{"compound": "AlAsSiS", "space_group": "#156", "system": "2D form, 1-layer-thick film", "method": "MS-PBEl", "direction-averaged hole mass m_h (harmonic mean) [m₀]": 0.189}
{"compound": "CuAgBaS2", "space_group": "#67", "method": "r²SCAN+SOC", "direction-averaged hole mass m_h (harmonic mean) [m₀]": 0.694}
{"compound": "PbLaSbO6", "space_group": "#149", "method": "DFT (r2SCAN)", "remark": "doubtful", "direction-averaged hole mass m_h (harmonic mean) [m₀]": 3.445}
{"compound": "WSTe", "space_group": "#6", "system": "2D form, 1-layer-thick film", "method": "r²SCAN+D3(BJ)", "direction-averaged hole mass m_h (harmonic mean) [m₀]": 0.421}
{"compound": "PbAt2", "space_group": "#186", "system": "2D form, 2 monolayers", "method": "rVV10", "direction-averaged hole mass m_h (harmonic mean) [m₀]": 0.901}
{"compound": "Zn3MgSeTe3", "space_group": "#8", "method": "DFT (PBEsol)", "direction-averaged hole mass m_h (harmonic mean) [m₀]": 0.252, "Hill-averaged shear modulus G_H [GPa]": 19.74, "Young's modulus E in the Hill approximation [GPa]": 52.10, "Voigt-Reuss-Hill Poisson ratio ν_VRH": 0.320, "polycrystalline P-wave velocity [km s⁻¹]": 3.813}
{"compound": "Ba4As2S", "space_group": "#227", "method": "DFT (r2SCAN)", "direction-averaged hole mass m_h (harmonic mean) [m₀]": 1.654}
{"compound": "Zn4HgS3Se2", "space_group": "#44", "method": "MS0", "direction-averaged hole mass m_h (harmonic mean) [m₀]": 0.322}
{"compound": "tungsten ditelluride (WTe2)", "space_group": "#187", "method": "rVV10", "direction-averaged hole mass m_h (harmonic mean) [m₀]": 1.492}
{"compound": "GaAl5In2B2P10", "space_group": "#8", "method": "DFT (PBEsol)", "remark": "doubtful: the gap is so narrow that the bands may be inverted", "direction-averaged hole mass m_h (harmonic mean) [m₀]": 0.300}
{"compound": "CaSrS2", "space_group": "#141", "method": "DFT (r2SCAN)", "direction-averaged hole mass m_h (harmonic mean) [m₀]": 0.545}
{"compound": "InSiTe3", "space_group": "P-31m", "method": "r²SCAN+D3(BJ)", "direction-averaged hole mass m_h (harmonic mean) [m₀]": 0.398}
{"compound": "Ca2SCl2", "space_group": "#164", "method": "HSE06+D3", "direction-averaged hole mass m_h (harmonic mean) [m₀]": 1.002}
{"compound": "SnAg2BeTeS3", "space_group": "#1", "method": "BEEF-vdW", "direction-averaged hole mass m_h (harmonic mean) [m₀]": 0.280, "alloy formation enthalpy from the I-4 parent compounds BeAg2SnS4 and BeAg2SnTe4 [meV/atom]": 18.05}
{"compound": "Ga4Se3S", "space_group": "#26", "method": "DFT-LDA", "direction-averaged hole mass m_h (harmonic mean) [m₀]": 0.297}
{"compound": "PtMgO3", "space_group": "#161", "method": "DFT (PBEsol)", "direction-averaged hole mass m_h (harmonic mean) [m₀]": 1.659, "Hill-averaged shear modulus G_H [GPa]": 88.75, "Young's modulus E in the Hill approximation [GPa]": 231.8, "single-crystal elastic constant C11 [GPa]": 309.6, "single-crystal elastic constant C12 [GPa]": 144.3}
{"compound": "C3NH5Br", "space_group": "#2", "system": "2D form, 1-layer-thick film", "method": "HSE06+D3", "remark": "doubtful: two programs disagree under rVV10", "direction-averaged hole mass m_h (harmonic mean) [m₀]": 2.990}
{"compound": "MoZnN2", "space_group": "#194", "method": "r²SCAN+rVV10", "direction-averaged hole mass m_h (harmonic mean) [m₀]": 0.800}
{"compound": "Zn2CaCs2Se4", "space_group": "#12", "method": "DFT (PBEsol)", "direction-averaged hole mass m_h (harmonic mean) [m₀]": 0.575, "Hill-averaged shear modulus G_H [GPa]": 17.18, "Young's modulus E in the Hill approximation [GPa]": 42.73, "ω_max(Γ) of the simulation cell [1/cm]": 238.7, "Voigt-Reuss-Hill Poisson ratio ν_VRH": 0.243, "polycrystalline P-wave velocity [km s⁻¹]": 3.233}
{"compound": "Tl2HgSe2", "space_group": "Pbam", "method": "DFT (PBEsol)", "direction-averaged hole mass m_h (harmonic mean) [m₀]": 0.965, "Hill-averaged shear modulus G_H [GPa]": 6.80, "Young's modulus E in the Hill approximation [GPa]": 18.28, "Voigt-Reuss-Hill Poisson ratio ν_VRH": 0.344, "polycrystalline P-wave velocity [km s⁻¹]": 1.807, "S-wave velocity of the polycrystalline material [km s⁻¹]": 0.882}
{"compound": "Cs3SbTe3", "space_group": "#160", "method": "WC", "direction-averaged hole mass m_h (harmonic mean) [m₀]": 1.184}
{"compound": "SrBi2O4", "space_group": "R-3m", "method": "rVV10", "direction-averaged hole mass m_h (harmonic mean) [m₀]": 1.172}
{"compound": "Al2Ga3P3Sb2", "space_group": "#44", "method": "DFT (PBEsol)", "direction-averaged hole mass m_h (harmonic mean) [m₀]": 0.257, "Hill-averaged shear modulus G_H [GPa]": 40.33, "Young's modulus E in the Hill approximation [GPa]": 101.4, "Voigt-Reuss-Hill Poisson ratio ν_VRH": 0.257, "H_V (empirical estimate) [GPa]": 6.090}
{"compound": "NiMnS2O8", "space_group": "#164", "method": "hybrid DFT (HSE06)", "remark": "doubtful", "direction-averaged hole mass m_h (harmonic mean) [m₀]": 1.770}